First-principles data

Crystal; Space group; Theory; Remark; Formation energy from the elements [eV/atom]
FeRuCo8Cu6; Fmmm; SOGGA; doubtful: it includes the strain energy of another functional's geometry; 0.18
VOF (vanadium(III) oxyfluoride); Pnma; DFT-HSE06; -; -3.02